Formula & Case & Functional & Remark & Result \\
\hline
an O vacancy with added 2 H near the interface of HfO2 on Ge(001) & 0.4 Å into the amorphous HfO2 from interface 1, the upper (001) face of Ge against HfO2 & hybrid DFT (HSE06) & one site in one model; one charge is only metastable; the passivant doesn't stay bonded at the defect; includes a wider rearrangement of the stack; this method missed its lab check & defect level (+2/+1) above E_V of germanium 1.04 eV \\
H interstitial near the Ge(001) interface with Al2O3 & 0.5 Å into the amorphous Al2O3 from interface 2, the lower (001) face of Ge against Al2O3, bonded to 1 O at charge +1, bonded to 1 O at charge -1 & TASK & one site in one model; one charge is only metastable; the H stays a proton, with its electrons on the stack's own atoms; not converged with the cell's size; the same calculation in HSE06 missed its lab check & defect level (0/-1) above E_V of germanium -0.19 eV \\